Computed values

Q: What does r2SCAN give for monoclinic CaCo2GeO6 [No. 12]?
A: The calculated band gap Eg is 2.29 eV.

Q: What does r2SCAN+U give for orthorhombic bismuth manganese hafnium oxide (BiMnHfO5) [No. 55]?
A: The calculated band gap Eg is 2.02 eV.

Q: What does HSE06 give for Na2Ca5Si4S8 [P-3m1]?
A: The calculated band gap Eg is 1.51 eV.

Q: What does HSEsol give for Cs2P4O11 [Fmm2]?
A: The calculated band gap Eg is 6.89 eV.